DFT results

Compound	Space group	Theory	Debye temperature derived from elastic moduli [K]
Ga2 In3 P4 Sb1	Cm	MACE-MPA-0 (machine-learned potential)	285.7